Simulation summary

C20H20N10NiO2S4 (P-1, no. 2) was studied in r2SCAN+rVV10, where its hole effective mass at 6° from the a axis equals 44 m₀.
Within r2SCAN, Hf5NbC5 (C2/m) is found to have a density of electronic states at εF of 0.26 per eV per atom.
Within r2SCAN+rVV10, Hg3ZrSe2Cl6 (P21/c, no. 14) is found to have an electron effective mass at 8° from c* of 0.99 m₀, an electron effective mass along the b axis of 1.0 m₀ and an electron effective mass me* at 8° from a of 1.7 m₀.
Within r2SCAN, Ti4PdCu (P4/mmm, no. 123) is found to have an interband ε2 at 0.5 eV of 75, an interband ε2 at 0.75 eV of 55, an interband ε2 at 1 eV of 32, an interband ε2 at 1.25 eV of 29, an interband ε2 at 1.5 eV of 33 and an interband ε2 at 2 eV of 31.
TlMn2In2Cl7 (C2/m, no. 12) was studied in r2SCAN+U+rVV10, where its heat of formation equals -1.32 eV per atom.
Within r2SCAN, Ca2TaPt4Ga3 (P-4m2, no. 115) is found to have a Ta quadrupolar coupling constant CQ (absolute value) of 614 MHz and a highest-frequency Ta NQR line of 132 MHz.
Within r2SCAN, Co2Pd (P-3m1, no. 164) is found to have a density of electronic states at εF of 0.79 per eV per atom.
Within r2SCAN, YCu2In (Pmma, no. 51) is found to have an interband ε2 at 3 eV of 11 and an interband ε2 at 5 eV of 7.1.
Hf6TiIn (P4/mmm, no. 123) was studied in r2SCAN, where its In quadrupolar coupling constant CQ (absolute value) equals 85.2 MHz and its highest-frequency In NQR line equals 14.2 MHz.
Within r2SCAN, Ti4Ru7Sb6 (Im-3m, no. 229) is found to have a minimum ruthenium–antimony bond distance d_min of 2.60 angstrom and a minimum titanium–ruthenium bond distance d_min of 2.96 angstrom.
RbAc(SeO3)2 (Cc, no. 9) was studied in r2SCAN, where its energy above the hull (EAH) equals 6 meV atom⁻¹, its E_coh equals 4.56 eV per atom, its crystallographic density Dx equals 4.93 g cm⁻³ and its SOC-corrected formation energy equals -1.921 eV per atom.
K2Li2HfSe4 (C2/m, no. 12) was studied in r2SCAN, where its heat of formation equals -1.53 eV per atom.